Calculated properties

AgK2Sb (#63), -0.75% strain applied along the [100] axis by r2SCAN -> largest Sb–ligand distance in the first coordination shell 2.703 angstrom, mean transverse strain ε_trans 0.104 %
Mo2Ru3Al (P4/mmm) by PBEsol -> calculated bandgap energy 0.00 eV
ordered In0.375Ga0.625Se0.625S0.375 (#156), (0001) in-plane biaxial strain of +1.5%, no out-of-plane cell relaxation by r2SCAN+D3(BJ) (remark: without LO-TO splitting) -> highest Γ-point phonon frequency 310 cm^-1
ZrTiC (#156) by HSE06 -> average DOS within approximately ±0.2 eV of the Fermi level 0.407 states/eV per atom, mean carrier speed at the Fermi energy 4.126 10⁵ m/s
CdHg2In3Sb3S3 (Cm) by HSE06 (remark: doubtful: the k-mesh, or the interpolation on it, may be too coarse) -> conduction-band effective mass 0.08 m0
PdNiCu4 (P4/mmm) by PBEsol (remark: without LO-TO splitting) -> highest Γ-point phonon frequency 274 cm^-1
CsRb3K2As2 (P3m1) by PBEsol (remark: without LO-TO splitting) -> highest Γ-point phonon frequency 126 cm^-1
LiSn (P2/m) by rev-vdW-DF2 -> average DOS within approximately ±0.4 eV of the Fermi level 0.288 states/eV per atom
Sc2NbZn (P4/mmm), -1.2% biaxial strain in the (100) plane by HSE06 (remark: without LO-TO splitting) -> highest Γ-point phonon frequency 234 cm^-1
SnAlMn (#62), (001) biaxial strain, ε = -0.8% by PET-OMat-S (machine-learned potential) -> volume 15.7 Å³/atom
Al2CuAuSe4 (#82) by SevenNet-0 (machine-learned potential) -> lowest optical phonon frequency at Γ (imaginary shown as negative) 18.68 cm^-1
CaRaBaSO6 (#216) by PBEsol+D3(BJ) -> E_form -2.44 eV atom⁻¹
SnHfS2Se2 (#2) by HSE12 (remark: doubtful) -> calculated bandgap energy 0.55 eV
Al2Ga2N3As (#156), at 5 GPa by PBEsol -> lowest optical phonon frequency at Γ (imaginary shown as negative) 35.05 cm^-1
IrZrLiSi (#216) by vdW-DF-cx -> volume 14.8 Å³/atom
Pb5Sn2Si (#160) by LDA -> volume 36.1 Å³/atom
YKS2 (#166), (11-20) biaxial strain, ε = +1% by r2SCAN (remark: without LO-TO splitting) -> highest Γ-point phonon frequency 271 cm^-1
ordered Mg0.5Zn0.5Se (#160) by r2SCAN -> length of lattice vector a 4.101 angstrom, c-axis length 20.17 angstrom, D_calc 4.199 g/cm3, average nearest-neighbor distance 2.484 angstrom
CdCaSi (#129) by r2SCAN -> volume 23.2 Å³/atom
ordered Si0.5Sn0.5 (#199) by r2SCAN (remark: doubtful) -> electron-phonon coupling strength λ 0.924, electron MFP at room temperature 2.147 nm
Cu2Ag3 (Immm), on the lattice of Au2Ag3 by HSE06 -> average DOS within approximately ±0.2 eV of the Fermi level 0.240 states/eV per atom
Mg2PH (#166) by PBEsol+D3 (remark: doubtful: it includes the strain energy of another functional's geometry) -> E_form -0.41 eV atom⁻¹
GaLiSTe (#9) by mBJ (remark: doubtful) -> harmonic average of the effective mass of holes over crystal directions 0.992 m0
MgTiIrGa (F-43m), on the lattice of MgTiIrAl by PBEsol+DMFT -> calculated bandgap energy 1.00 eV